Computed values

Formula	Case	Method	Remark	Result
aqueous H$_{3}$PO$_{4}$/H$_{3}$O⁺ scission of the Si-O bond of Si(OH)$_{2}$-O within the cyclic cluster Si(OH)$_{2}$O(SiH$_{2}$O)$_{3}$, a SiO$_{2}$ model	associative route in 1 M pre-associated etchant with 3 extra explicit solvent waters, an alternative to the lowest-lying route located	ωB97M-V/C-PCM//B3LYP-D4	this method missed its lab check	Gibbs free energy barrier at 25 °C (largest rise from the reactants or any preceding minimum) 84.6 kJ/mol
aqueous cleavage of the Si-N bond of Si(OSiH3)3-NHSiH3 (a cluster model of silicon oxynitride) by HO2⁻ (keeping its O-O bond)	microsolvated by 3 extra waters, 1 mol/L etchant, associative route	LC-ωPBE-D3(BJ)/SMD//B3LYP-D4	this method missed its lab check; ωB97M-V's Si-N barriers are far below those from measured etch rates	Gibbs free energy barrier at 25 °C (largest rise from the reactants or any preceding minimum) 35.8 kJ/mol; base-10 logarithm of the per-bond Eyring rate in s⁻¹ at 25 °C and an etchant concentration of 1 mol L⁻¹ 6.5
the aqueous cleavage of the Si-N bond of SiF2-NH in the ring SiF2NH(SiH2NH)3 (a cluster model of silicon nitride) by F⁻	3 further explicit waters, etchant at 1 mol/L, an alternative to the lowest path found, associative path	PBE0-D3(BJ)/SMD//B3LYP-D4	this method missed its lab check; ωB97M-V's Si-N barriers are far below those from measured etch rates	Gibbs free energy barrier at 25 °C (largest rise from the reactants or any preceding minimum) 68.8 kJ/mol
Ge(SiH$_{3}$)$_{2}$(OH)–SiH$_{3}$ + H2O (aqueous Ge–Si cleavage assisted by NH$_{3}$, SiGe cluster model)	extra explicit waters: 3, etchant: 1 M, mechanism: direct (no adduct), path: alternative to the lowest found	LC-ωPBE-D3(BJ)/SMD//B3LYP-D4	this method missed its lab check; rough, as a constrained structure stands in for a saddle; ωB97M-V's barriers for Ge and SiGe are far above those from measured etch rates	Gibbs free energy barrier at 25 °C (largest rise from the reactants or any preceding minimum) 132.0 kJ/mol
Sn-O bond breaking by F⁻(aq) in SnO$_{2}$ modeled as a Sn(OH)F$_{2}$-OSn(OH)$_{3}$ cluster	plus 3 explicit H2O, etchant conc. 1 M, route beginning with attachment of the incoming group to the metal	ωB97M-V/C-PCM//B3LYP-D4	this method missed its lab check; the metal has fewer neighbors than in many solids, so may react far more easily than its film; the metal may hold too few waters; ωB97M-V's barriers on metals are below measured ones; forms with a further bridge, which can be much lower, were left out	Gibbs free energy barrier at 25 °C (largest rise from the reactants or any preceding minimum) 71.6 kJ/mol; base-10 logarithm of the per-bond Eyring rate in s⁻¹ at 25 °C and an etchant concentration of 1 mol L⁻¹ 0.3
the aqueous cleavage of the Si-N bond of Si(NH2)2-NH in the ring Si(NH2)2NH(SiH2NH)3 (a cluster model of silicon nitride) by acid hydrolysis with H3O⁺	3 further explicit waters, etchant at 1 mol/L, associative path	ωB97M-V/C-PCM//B3LYP-D4	this method missed its lab check; probably overstates the barrier, as another protonated group would leave first; ωB97M-V's Si-N barriers are far below those from measured etch rates	activation free energy at 25 °C (largest rise from the reactants or any earlier minimum, on or off the pathway) 63.1 kJ/mol; base-10 logarithm of the per-bond Eyring rate in s⁻¹ at 25 °C and an etchant concentration of 1 mol L⁻¹ 1.7
wet-chemical scission of the organosilicate low-k model compound Si(CH$_{3}$)$_{2}$(OH)–OSi(OH)$_{3}$ at its Si–O bond by HF combined with H$_{3}$PO$_{4}$ in aqueous medium	explicit solvation by 3 extra waters, 1 molar etchant in preassociated form, associative channel	ωB97M-V/SMD//B3LYP-D4	this method missed its lab check	Gibbs free energy barrier at 25 °C (largest rise from the reactants or any preceding minimum) 82.6 kJ/mol; base-10 logarithm of the per-bond Eyring rate in s⁻¹ at 25 °C and a pre-associated etchant concentration of 1 mol L⁻¹ -1.7
H$_{2}$O$_{2}$-induced oxidation in water of the Ge–Si linkage in a GeH$_{2}$F–SiH$_{3}$ cluster representing SiGe	stepwise oxidative pathway, 1 M etchant, 3 added explicit waters	PBE0-D3(BJ)/SMD//B3LYP-D4	this method missed its lab check; ωB97M-V's barriers for Ge and SiGe are far above those from measured etch rates	Gibbs free energy barrier at 25 °C (largest rise from the reactants or any preceding minimum) 100.6 kJ/mol; base-10 logarithm of the per-bond Eyring rate in s⁻¹ at 25 °C and an etchant concentration of 1 mol L⁻¹ -4.8
the aqueous cleavage of the In-O bond of In(OH)2(H2O)-OIn(OH)2(H2O) (a cluster model of In2O3) by oxalic acid	3 further explicit waters, etchant at 1 mol/L, a path on which the metal first binds the new group	ωB97M-V/C-PCM//B3LYP-D4	this method missed its lab check; the metal has fewer neighbors than in many solids, so may react far more easily than its film; the metal may hold too few waters; ωB97M-V's barriers on metals are below measured ones; forms with a further bridge, which can be much lower, were left out	Gibbs free energy barrier at 25 °C (largest rise from the reactants or any preceding minimum) 56.2 kJ/mol; base-10 logarithm of the per-bond Eyring rate in s⁻¹ at 25 °C and an etchant concentration of 1 mol L⁻¹ 2.9
the aqueous oxidation of the Si-H bond of Si(OH)-H on an edge of a ten-atom cage cut from silicon and capped with H, as on a (100) face (a cluster model of silicon) by H2O2 with HF	3 further explicit waters, etchant at 1 mol/L, its parts already together, an alternative to the lowest path found, one-step oxidation	ωB97M-V/C-PCM//B3LYP-D4	this method missed its lab check; probably too high, as this functional overestimates saddles with a long O-O bond	Gibbs free energy barrier at 25 °C (largest rise from the reactants or any preceding minimum) 137.6 kJ/mol
the aqueous cleavage of the Si-O bond of Si(OH)2F-OSi(OH)3 (a cluster model of SiO2) by water	4 further explicit waters, in pure water, associative path	LC-ωPBE-D3(BJ)/SMD//B3LYP-D4	this method missed its lab check	Gibbs free energy barrier at 25 °C (largest rise from the reactants or any preceding minimum) 54.2 kJ/mol; log10 k (Eyring, per bond, k in s⁻¹, 25 °C, pure water) 3.3
Si(CH$_{3}$)(NH$_{2}$)$_{2}$–NHSiH$_{3}$ + H2O (aqueous Si–N cleavage assisted by NH$_{3}$, SiCN cluster model)	3 added explicit waters, c(etchant) = 1 mol/L, associative path instead of the lowest path located	r²SCAN-D4/SMD//B3LYP-D4	this method missed its lab check; ωB97M-V's Si-N barriers are far below those from measured etch rates	Gibbs free energy barrier at 25 °C (largest rise from the reactants or any preceding minimum) 72.6 kJ/mol
the aqueous oxidation of the Si-H bond of Si(GeH3)3-H (a cluster model of SiGe) by H2SO5	3 further explicit waters, etchant at 1 mol/L, its parts already together, one-step oxidation	ωB97M-V/C-PCM//B3LYP-D4	this method missed its lab check; B3LYP-D4 and ωB97M-V disagree, so the saddle may be misplaced; probably too high, as this functional overestimates saddles with a long O-O bond	Gibbs free energy barrier at 25 °C (largest rise from the reactants or any preceding minimum) 155.4 kJ/mol; base-10 logarithm of the per-bond Eyring rate in s⁻¹ at 25 °C and a pre-associated etchant concentration of 1 mol L⁻¹ -14.4
OH⁻-mediated Si–N bond breaking in the SiF$_{3}$-N(SiH$_{3}$)$_{2}$ cluster model of silicon nitride in water	6 added explicit waters, c(etchant) = 1 mol/L, associative path instead of the lowest path located	LC-ωPBE-D3(BJ)/SMD//B3LYP-D4	this method missed its lab check; rough, as a constrained structure stands in for a saddle; ωB97M-V's Si-N barriers are far below those from measured etch rates	Gibbs free energy barrier at 25 °C (largest rise from the reactants or any preceding minimum) 72.9 kJ/mol
aqueous cleavage of the Si-O bond of SiF-O at a corner of the prism Si6O9, on the edge between its two triangles, whose other corners bear H (a cluster model of SiO2) by acid hydrolysis with H3O⁺	3 added explicit waters, c(etchant) = 1 mol/L, associative path instead of the lowest path located	ωB97M-V/C-PCM//B3LYP-D4	this method missed its lab check; probably too high, as the hydronium must stay beside the bond	Gibbs free energy barrier at 25 °C (largest rise from the reactants or any preceding minimum) 113.7 kJ/mol
HF attack on a TaO(OH)$_{2}$-OTaO(OH)$_{2}$ cluster representing Ta$_{2}$O$_{5}$ with Ta–O bond rupture in aqueous medium	1 further explicit water, 1 mol/L etchant, metal-first pathway (the new group binds the metal first)	LC-ωPBE-D3(BJ)/SMD//B3LYP-D4	this method missed its lab check; the metal has fewer neighbors than in many solids, so may react far more easily than its film; the metal may hold too few waters; ωB97M-V's barriers on metals are below measured ones; forms with a further bridge, which can be much lower, were left out	Gibbs free energy barrier at 25 °C (largest rise from the reactants or any preceding minimum) 58.5 kJ/mol; base-10 logarithm of the per-bond Eyring rate in s⁻¹ at 25 °C and an etchant concentration of 1 mol L⁻¹ 2.5
wet-etch cleavage of the Si–Sb linkage in Si(OH)$_{3}$–SbH$_{2}$ by HF$_{2}$⁻ in aqueous solution, a cluster model for antimony-doped silicon	microsolvated by 3 extra waters, 1 mol/L etchant, associative route	r²SCAN-D4/SMD//B3LYP-D4	this method missed its lab check	Gibbs free energy barrier at 25 °C (largest rise from the reactants or any preceding minimum) 49.2 kJ/mol; base-10 logarithm of the per-bond Eyring rate in s⁻¹ at 25 °C and an etchant concentration of 1 mol L⁻¹ 4.2
the aqueous cleavage of the Ti-O bond of Ti(OH)3-OTi(OH)3 (a cluster model of TiO2) by HF	no further explicit waters, etchant at 1 mol/L, an alternative to the lowest path found, a path on which the metal first binds the new group	ωB97M-V/SMD//B3LYP-D4	this method missed its lab check; the metal has fewer neighbors than in many solids, so may react far more easily than its film; the metal may hold too few waters; ωB97M-V's barriers on metals are below measured ones; forms with a further bridge, which can be much lower, were left out	Gibbs free energy barrier at 25 °C (largest rise from the reactants or any preceding minimum) 71.0 kJ/mol
Ge-H bond oxidation by H$_{2}$O$_{2}$ with F⁻ ions in aqueous solution, Ge(SiH$_{3}$)$_{3}$-H cluster model of SiGe	1 mol dm⁻³ preassociated etchant, 3 further water molecules treated explicitly, oxidation in one elementary step	r²SCAN-D4/SMD//B3LYP-D4	this method missed its lab check; B3LYP-D4 and ωB97M-V disagree, so the saddle may be misplaced; ωB97M-V's barriers for Ge and SiGe are far above those from measured etch rates	Gibbs free energy barrier at 25 °C (largest rise from the reactants or any preceding minimum) 86.5 kJ/mol; base-10 logarithm of the per-bond Eyring rate in s⁻¹ at 25 °C and a pre-associated etchant concentration of 1 mol L⁻¹ -2.4
Si–O scission in Si(OH)F$_{2}$-OH by H$_{2}$PO$_{4}$⁻(aq)	microsolvated by 3 extra waters, 1 mol/L etchant, associative route	PBE0-D3(BJ)/SMD//B3LYP-D4	this method missed its lab check	Gibbs free energy barrier at 25 °C (largest rise from the reactants or any preceding minimum) 46.5 kJ/mol; base-10 logarithm of the per-bond Eyring rate in s⁻¹ at 25 °C and an etchant concentration of 1 mol L⁻¹ 4.6
the aqueous oxidation of the Ge-H bond of GeH2(SiH3)-H (a cluster model of SiGe) by H2O2 with NH3	3 further explicit waters, etchant at 1 mol/L, its parts already together, one-step oxidation	PBE0-D3(BJ)/SMD//B3LYP-D4	this method missed its lab check; B3LYP-D4 and ωB97M-V disagree, so the saddle may be misplaced; ωB97M-V's barriers for Ge and SiGe are far above those from measured etch rates	Gibbs free energy barrier at 25 °C (largest rise from the reactants or any preceding minimum) 132.9 kJ/mol; base-10 logarithm of the per-bond Eyring rate in s⁻¹ at 25 °C and a pre-associated etchant concentration of 1 mol L⁻¹ -10.5
H$_{3}$O⁺-assisted cleavage of the Si–N bond by HF in water for the SiF$_{3}$-NHSi(CH$_{3}$)$_{3}$ cluster model of SiCN	explicit solvation by 3 extra waters, 1 molar etchant in preassociated form, associative channel	LC-ωPBE-D3(BJ)/SMD//B3LYP-D4	this method missed its lab check; another path, with a much lower barrier, may be taken instead; ωB97M-V's Si-N barriers are far below those from measured etch rates	activation free energy at 25 °C (largest rise from the reactants or any earlier minimum, on or off the pathway) 75.9 kJ/mol; base-10 logarithm of the per-bond Eyring rate in s⁻¹ at 25 °C and a pre-associated etchant concentration of 1 mol L⁻¹ -0.5
the aqueous cleavage of the Si-O bond of SiH(GeH3)2-OH (a cluster model of SiGe) by HF	3 further explicit waters, etchant at 1 mol/L, associative path	ωB97M-V/SMD//B3LYP-D4	this method missed its lab check	Gibbs free energy barrier at 25 °C (largest rise from the reactants or any preceding minimum) 57.5 kJ/mol; base-10 logarithm of the per-bond Eyring rate in s⁻¹ at 25 °C and an etchant concentration of 1 mol L⁻¹ 2.7; log k$_{2}$ (Eyring, per bond, k$_{2}$ in M⁻¹ s⁻¹, 25 °C, infinite dilution) 2.7
Ge-Ge oxidation in Ge(GeH$_{3}$)(SiH$_{3}$)(OH)-GeH$_{3}$ (SiGe model cluster) by H$_{2}$O$_{2}$(aq)	single-step oxidation in 1 M etchant, 3 extra water molecules treated explicitly	ωB97M-V/C-PCM//B3LYP-D4	this method missed its lab check; a lower path may exist; ωB97M-V's barriers for Ge and SiGe are far above those from measured etch rates	Gibbs free energy barrier at 25 °C (largest rise from the reactants or any preceding minimum) 153.5 kJ/mol; base-10 logarithm of the per-bond Eyring rate in s⁻¹ at 25 °C and an etchant concentration of 1 mol L⁻¹ -14.1